First-principles data

We ran B2GP-PLYP-D3(BJ)//ωB97X-D3(BJ) on gaseous Co(EtCp)(OH)⁺ (singlet, cation of: (ethylcyclopentadienyl)(hydroxo)cobalt) (remark: a ground state's spin is unsure) and found that its electronic energy of the quintet relative to the singlet is 1.53 eV.